DFT-HSE06 predicts that Ir<sub>3</sub>Co (Imm2) has a magnetic moment of 0.7 μ_B/atom.
DFT (LDA) gives RuNi<sub>5</sub>Cu<sub>2</sub> (Immm) a magnetic moment of 0.0 μ_B/atom.
DFT-PBEsol predicts that the Mn<sub>2</sub>Fe<sub>5</sub>Co (11-20) surface (P3m1) (d<sub>slab</sub> = 6.1 Å) (remark: doubtful) has a magnetic moment of 1.1 μ_B/atom.
DFT (LDA) gives the (100) surface of CoCrAs2 (Pmn21) (5.2 Å film) a magnetic moment of 0.7 μ_B/atom.
DFT-r2SCAN gives Fe<sub>2</sub>Co<sub>3</sub>Al (P2/m) a magnetic moment of 1.7 μ_B/atom.
DFT-r2SCAN predicts that Ag<sub>2</sub>MoBr<sub>6</sub> (R-3) has a magnetic moment of 0.2 μ_B/atom.
DFT-PBEsol gives Rh<sub>3</sub>Ni<sub>2</sub>Pt<sub>2</sub> (Cmcm) a magnetic moment of 0.3 μ_B/atom.
HISS predicts that the (010) surface of TiVO4 (P21/m) (3.7 Å film) has a magnetic moment of 0.2 μ_B/atom.
SCAN+rVV10 predicts that the Ba<sub>2</sub>PrSbO<sub>6</sub> (10-10) surface (R-3) (d<sub>slab</sub> = 3.5 Å) has a magnetic moment of 0.2 μ_B/atom.
HISS gives the MnHfF<sub>6</sub> (10-10) surface (R-3) (d<sub>slab</sub> = 8.3 Å) a magnetic moment of 0.6 μ_B/atom.
DFT-PBEsol gives FeIr2Pd (R3m) a magnetic moment of 0.4 μ_B/atom.
DFT-r2SCAN gives a (100) film of NbNi<sub>8</sub> (around 11 Å thick, {110} surface in the parent cubic setting, substitutional Co on the outermost Ni sites) a magnetic moment of 0.6 μ_B/atom.
DFT-HSE06 gives the FeCoNi<sub>4</sub> (110) surface (Pmm2) (d<sub>slab</sub> = 6.0 Å) a magnetic moment of 1.4 μ_B/atom.
DFT-PBEsol predicts that the (100) surface of Rb2RuCl4Br2 (I4/mmm, tetragonal) (film 7.1 angstroms in thickness) has a magnetic moment of 0.2 μ_B/atom.
HISS gives the FeCo<sub>4</sub>Ni<sub>8</sub> (001) surface (C2/m) (d<sub>slab</sub> = 10.1 Å) (remark: doubtful: the cells may be in different spin or electronic states, so their differences needn't come from the stated change) a magnetic moment of 1.4 μ_B/atom.
DFT-r2SCAN gives the TiCo<sub>6</sub>Sn<sub>6</sub> (10-11) surface (P6/mmm) (d<sub>slab</sub> = 4.0 Å) a magnetic moment of 0.9 μ_B/atom.
DFT-HSE06 predicts that the CoTi<sub>2</sub>S<sub>4</sub> (100) surface (C2/m) (d<sub>slab</sub> = 5.5 Å) has a magnetic moment of 0.4 μ_B/atom.
DFT-PBEsol predicts that Sc<sub>2</sub>Co<sub>3</sub>RhSn<sub>2</sub> (Fmmm) has a magnetic moment of 0.2 μ_B/atom.
DFT-r2SCAN gives the CaMnSb<sub>2</sub> (100) surface (P4/nmm) (d<sub>slab</sub> = 6.4 Å) (remark: not the ground state) a magnetic moment of 0.7 μ_B/atom.
optPBE-vdW gives a (010) film of Ti<sub>4</sub>Fe<sub>2</sub>As<sub>3</sub> (approximately 11 Å in thickness, {10-10}-oriented in the parent hexagonal frame, hafnium in place of the outermost titanium) a magnetic moment of 0.3 μ_B/atom.
r2SCAN+SOC predicts that the (10-10) surface of Mn2Ge (P63/mmc) (3.6 Å film) has a magnetic moment of 2.5 μ_B/atom.
DFT-HSE06 gives gadolinium oxytelluride (Gd<sub>2</sub>O<sub>2</sub>Te) (I4/mmm) a magnetic moment of 2.8 μ_B/atom.
BEEF-vdW predicts that CuRhCo12Pd2 (Imm2) has a magnetic moment of 1.4 μ_B/atom.
DFT-PBEsol predicts that a (0001) film of FeCo<sub>4</sub> (around 8 Å thick, {111} surface in the parent cubic setting, substitutional Pt on the outermost Co sites) has a magnetic moment of 1.6 μ_B/atom.
DFT-r2SCAN predicts that Rb<sub>2</sub>IrClBr<sub>5</sub> (I4mm) has a magnetic moment of 0.1 μ_B/atom.
TASK predicts that the Rb<sub>2</sub>NaMnH<sub>6</sub> (11-20) surface (P-3m1) (d<sub>slab</sub> = 8.9 Å) has a magnetic moment of 0.4 μ_B/atom.
DFT-PBEsol gives the hcp nickel (10-11) surface (d<sub>slab</sub> = 9.4 Å) a magnetic moment of 0.6 μ_B/atom.
DFT-HSE06 gives the triclinic copper tungstate (100) surface (P-1) (d<sub>slab</sub> = 4.6 Å) (remark: not the ground state) a magnetic moment of 0.2 μ_B/atom.
DFT-r2SCAN predicts that the (11-20) surface of NiAgCu3 (R3m) (6.5 Å film) has a magnetic moment of 0.1 μ_B/atom.
rVV10 gives a sheet of Mn<sub>2</sub>NiO<sub>8</sub> (P-3) (1-layer slab) a magnetic moment of 0.2 μ_B/atom.
DFT-HSE06 predicts that the (10-11) surface of Ni2H (P-3m1) (9.6 Å film) has a magnetic moment of 0.5 μ_B/atom.
DFT-r2SCAN predicts that the NaTmS<sub>2</sub> (11-20) surface (R-3m) (d<sub>slab</sub> = 3.9 Å) has a magnetic moment of 0.5 μ_B/atom.